Simulation summary

PBEsol (partly with r2SCAN force constants) + T-matrix and Boltzmann transport gives lead on the carbon site (Pb_C) in 3C-SiC (#216) (neutral, 1e20 defects/cm³) (remark: the same calculation in r2SCAN missed its lab check) an average phonon-defect relaxation rate 1/τ at 2 THz, mass mismatch only of 6.8 ns⁻¹, an average phonon-defect relaxation rate 1/τ at 3 THz, mass mismatch only of 130 ns⁻¹, an average phonon-defect relaxation rate 1/τ at 4 THz, mass mismatch only of 790 ns⁻¹, an average phonon-defect relaxation rate 1/τ at 6 THz, mass mismatch only of 100 ns⁻¹, an average phonon-defect relaxation rate 1/τ at 8 THz, mass mismatch only of 64 ns⁻¹ and an average phonon-defect relaxation rate 1/τ at 12 THz, mass mismatch only of 95 ns⁻¹.